First-principles data

Crystal  Space group  System  Theory  Energy relative to the R3 order [meV/atom]
Al3GaO6  R32  R32 order with 46% unlike pairs  PBE  1.870
ordered In0.5Ga1.5O3  R-3, rhombohedral  R-3 order with 12% unlike pairs  PBEsol  2.430